First-principles data

crystal & space group & system & theory & remark & electron effective mass [m_e] & expt. \\
\hline
VTa3O10 & Amm2 & - & DFT-PBEsol & doubtful: the cell's symmetry or starting geometry may have kept it from a lower structure & 1.27 & - \\
SnSi2C3 & Cm & -1.5% biaxial strain in the (001) plane & DFT-r2SCAN & - & 0.31 & - \\
ZnMgO2 & Cm & - & DFT-PBE & - & 0.26 & - \\
Al2B2N3P & Pmm2 & - & rev-vdW-DF2 & - & 0.47 & - \\
BaPbZr2O6 & Pmm2 & +1.5% biaxial strain in the (100) plane & DFT-r2SCAN & - & 0.70 & - \\
Ga6NP5 & C222 & - & GLLB-SC & doubtful & 0.14 & - \\
lanthanum orthoniobate (LaNbO4) & P-4m2 & - & DFT-PBE & doubtful & 0.65 & - \\
lanthanum copper oxyselenide (LaCuOSe) & P4/nmm & -1.5% biaxial strain in the (110) plane, other dimensions held & r²SCAN+D3(BJ) & - & 0.54 & - \\
Al4CdO7 & C2/c & -1.2% uniaxial strain along [100] & DFT-r2SCAN & - & 0.42 & - \\
Pb2ZrTiO6 & Pmm2 & +1.12% shear strain between [100] and [001] & DFT-PBE & doubtful & 1.24 & - \\
Sn2GeMgO4 & - & ultrathin sheet & DFT-PBEsol & doubtful & 0.65 & - \\
ZrHfS3Se & P3m1 & +1% uniaxial strain along [0001] & DFT (LDA) & doubtful: the gap is so narrow that the bands may be inverted & 0.47 & - \\
GeSSe & Pc & - & DFT (LDA) & - & 0.47 & - \\
Sn2Ba3 & P4_32_12 & -1.5% uniaxial strain along [001], other dimensions held & mBJ & doubtful: the k-points may have missed a band edge, or a crossing of bands & 1.09 & - \\
HfSi4C5 & Cm & - & DFT-PBE & - & 0.59 & - \\
laurionite (HPbOCl) & - & +2.25% shear strain between [001] and [010] & rev-vdW-DF2 & - & 0.86 & - \\
MoHfO5 & Cm & Cm order with 71% unlike pairs & DFT (LDA) & doubtful & 2.23 & - \\
Al2YScO6 & P-3m1 & +0.8% biaxial strain in the (11-20) plane & DFT-PBEsol & - & 0.42 & - \\
GaInCu2O4 & P-3m1 & - & PBE+U & - & 0.40 & - \\
Ga4CdMgO8 & F-43m & - & DFT-PBE & - & 0.23 & - \\
TiSi2GeO8 & P-1 & at 12 GPa & LAK & doubtful & 2.56 & - \\
hafnium germanate (HfGeO4) & P-4m2 & at 16 GPa & DFT (LDA) & - & 0.26 & - \\
diindium trioxide (In2O3) & Pbca & +3% biaxial strain in the (001) plane, other dimensions held & DFT-PBE & - & 0.11 & unstrained In2O3 (Ia-3): electron mass = 0.3 m_e (density-of-states) \\
ZnCd2Te3 & Imm2 & -1% biaxial strain in the (010) plane & DFT-PBEsol & - & 0.06 & - \\